Calculated properties

Calculations on NbSe4V(001) in P21/c (11.5 Å slab) with DFT-PBEsol yield a mean distance to the nearest neighbour of 2.396 Å, a distance between the film's outermost nuclei of 9.870 Å and a shortest distance between two atoms of 2.276 Å.
Calculations on the (10-10) surface of wurtzite AlSb in P63mc (7.5 Å film) with PBE0@PBE yield an electron affinity of 3.23 eV. When AlSb (zincblende, F-43m) is measured, the electron affinity is 3.65 eV.
With HSE06@PBE, we obtain for the (010) surface of HfZrO4 in P21/c (4.8 Å film) a calculated smallest direct gap of 6.079 eV.
With DFT (r2SCAN), we obtain for the (100) surface of SrRu2As2 in I4/mmm (8.3 Å film) a density of states within about 0.2 eV of the Fermi level of 0.693 states/eV per atom.
Calculations on CoCu(100) in C2/m (12.1 Å slab) with AM05 yield a density of states within about 0.2 eV of the Fermi level of 0.923 states/eV per atom, a spin polarisation near the Fermi level of -62.09 % and a largest spin moment on one atom of 1.610 μB.
Calculations on NbO5Ta(010) in P21/m (3.9 Å slab) with DFT-PBE yield an electron affinity of 4.02 eV.
Calculations on a cobalt atom occupying a ruthenium lattice site (next to 6 Ge, 6 Ru and 1 Si) in Ge3Ru4Si in R3 (1 out of 16) with r2SCAN0 (remark: doubtful) yield a calculated widest gap near the Fermi level of 0.572 eV and a calculated gap between filled and empty levels of 0.000 eV.
Calculations on beta-AlF3 with PW91 (remark: doubtful: it includes the strain energy of another functional's geometry) yield a formation energy of -3.56 eV per atom. In the lab, AlF3 (hexagonal, R-3c) shows a formation enthalpy of -1510.4 kJ/mol, or -3.9136 eV/atom (298 K).
With HSE06@PBE, we obtain for Cd2S2SeZn(010) in Imm2 (8.3 Å slab) a calculated band gap of 2.31 eV.
Calculations on an isolated sheet of 1T-HfSe2 in P-3m1 (2 ML) with PBE+D3(BJ) yield an ionization energy of 5.45 eV.
Calculations on a carbon atom occupying a nitrogen lattice site (next to 1 In and 5 Sc) in InN5Sc4 in C2/m (1 out of 15) with MACE-MPA-0+D3(BJ) (machine-learned potential) yield a substitution energy of 3.38 eV.
With r2SCAN+D3(BJ)-ATM, we obtain for a neutral aluminum-site vacancy (site 3 of 3) in D023 Al3Zr in I4/mmm (supercell size: 40 atoms) a density of states within about 0.4 eV of the Fermi level of 0.279 states/eV per atom.